Computed values

AM05 predicts that NiRhAl$_2$ (space group P4/mmm) (remark: without LO-TO splitting) has a highest optical phonon frequency at Γ of 367 cm-1.